Simulation summary

C6H5F3N2OS [Pnma] / r²SCAN+rVV10 / 2p-projected electron count per C site in the occupied bands 2.3 / centroid of the occupied C 2p PDOS (E_VBM = 0) -6.27 eV / 1s-projected electron count per H site in the occupied bands 0.6 / centroid of the occupied H 1s PDOS (E_VBM = 0) -6.07 eV / 2p-projected electron count per O site in the occupied bands 4.7 / centroid of the occupied O 2p PDOS (E_VBM = 0) -3.57 eV
Cu2AgZn3 [P4/mmm] / r²SCAN / hyperbolic bandwidth 0.00 eV / avg. Im ε_inter for λ from 800 to 2500 nm 12